DFT results

Formula, Symmetry, Case, Method, Result
tetragonal NbMoN, P4/nmm, -, r²SCAN, volume 12.4 Å³ per atom
Sr2NiCu3Ga2, R3m, -, r2SCAN+rVV10, density 5.83 g/cm³; energy above competing phases 8 meV/atom; cohesive energy 3.69 eV/atom; states at Fermi level 0.47 per eV per atom
rhombohedral ZnBN, R-3m, -, r2SCAN+rVV10, width of the clear window above the lowest plasmon 0.11 eV; width of the hyperbolic range of photon energy 1.53 eV; chroma C* 18; lightness L* 62; redness a* -6; yellowness b* -17
orthorhombic Tl2BaBr4, Pmmn, -, r2SCAN+rVV10, net moment 0.00 μB per atom
monoclinic Rb2PbSb4Te8, P2/m, -, "r2SCAN, of the electrons alone", birefringence 1.512; refractive index 3.989
orthorhombic SrSbS2Cl, Pnma, -, r2SCAN+rVV10, bulk modulus 35 GPa
rhombohedral InGaO3, R3m, -, HSE06, net moment 0.00 μB per atom
CaCuScS3, Cmcm, -, r²SCAN, computed band gap 1.16 eV
rhombohedral Fe3V3AsSe3, R3m, -, r²SCAN, largest atomic moment 2.37 μB; magnetisation 0.00 T; size of the spin polarisation at Fermi level 100 %; lead of parallel spins over the best other order -166 meV per magnetic atom
orthorhombic Na3H(OH)2, Imm2, -, r²SCAN, energy of formation -1.11 eV per atom
orthorhombic UReB2, Pnma, -, r²SCAN, volume 12.6 Å³ per atom
hexagonal KNb3S6, P6322, -, r²SCAN, largest atomic moment 0.13 μB; magnetisation 0.03 T; size of the spin polarisation at Fermi level 31 %
tetragonal MgGa2Te4, I-4, -, "r2SCAN+rVV10, averaged at 300 K", mean hole mass 0.82 mₑ
orthorhombic TaOI2F, Immm, -, r2SCAN+rVV10, net moment 0.00 μB per atom
K4ZnO2S, Cmmm, temperature: 300, Boltzmann equation in PET-MAD (on a structure that the potential relaxed and DFT didn't), "mean lattice thermal conductivity at 300 K by the Boltzmann equation in a learned potential 1.50 W/(m K); lattice thermal conductivity in its best direction at 300 K by the Boltzmann equation in a learned potential 1.50 W/(m K); lattice thermal conductivity in its worst direction at 300 K by the Boltzmann equation in a learned potential 1.40 W/(m K); ratio of the best direction's lattice thermal conductivity to the worst's at 300 K by the Boltzmann equation in a learned potential 1.08; mean lattice thermal conductivity with one isotope of each element at 300 K by the Boltzmann equation in a learned potential 1.50 W/(m K); mean width of the phonons, as a share of their frequency, at 300 K by the Boltzmann equation in a learned potential 5.8 %"
trigonal SrMg2N2, P-3m1, -, r²SCAN, density 3.80 g/cm³; cohesive energy 3.83 eV/atom
tetragonal LuAgBi2, P4/nmm, -, PBEsol with the coupling to phonons, Sommerfeld coefficient γ 3.50 mJ/(mol K²)
monoclinic Ga2Te3, Cc, -, "an independent-particle absorption spectrum (r2SCAN, shifted to HSE06's gap)", birefringence at 589 nm 0.365; refractive index at 589 nm 3.85; computed height of the onset of absorption above the band gap 0.37 eV
cubic double perovskite Ba2CaMoO6, -, -, "a calculation of effective masses (r2SCAN on HSE06's structure, without spin-orbit coupling)", "hole mass in the lightest direction 2.52 mₑ; hole mass in the heaviest direction 2.52 mₑ; holes' distance to the next band at their edge 0.00 eV; least vertical distance from the electrons' band to the next, near its edge, in r2SCAN 0.85 eV; holes' least distance to the next band, among the states near their edge 0.00 eV"
trigonal Ge3Sb2Te5I2, P-3m1, -, r2SCAN+D4, computed least direct gap 0.77 eV
P2-NaCoO2, P63/mmc, temperature: 300, Boltzmann equation in PET-MAD (on a structure that the potential relaxed and DFT didn't), free path beyond which half of the heat is carried at 300 K by the Boltzmann equation in a learned potential 42.4 nm
orthorhombic ordered Hg0.5Cd0.5TiO3, Pmn21, -, "an independent-particle absorption spectrum (r2SCAN, shifted to HSE06's gap)", birefringence at 589 nm 0.003; refractive index at 589 nm 2.57; computed height of the onset of absorption above the band gap 0.56 eV
triclinic HgPSe2S, P-1, -, r²SCAN, "hole mass in the heaviest direction 1.72 mₑ; holes' distance to the next band at their edge 0.51 eV; electrons' least distance to the next band, among the states near their edge 0.41 eV; holes' least distance to the next band, among the states near their edge 0.26 eV; hole mass in the lightest direction within the layers in r2SCAN 0.58 mₑ; ratio of the heaviest to the lightest hole mass within the layers in r2SCAN 2.8"
orthorhombic SrCa3Sb2O, Imm2, -, r²SCAN, net moment 0.00 μB per atom